At the r²SCAN+rVV10 level, O substituting for N (site 5 of 5) in In4AlN5 (R3m) (1 in 15) shows a calculated energy of the lowest unoccupied state relative to the highest occupied state of 0.000 eV. At the LC-ωPBE level, the B_Ge defect in Sr2GeO4 (P21/c, monoclinic) (1/4 substitution) shows a calculated energy of the lowest unoccupied state relative to the highest occupied state of 8.304 eV, a total magnetization of the cell of 1 μ_B and a largest on-site spin moment of 0.613 μ_B.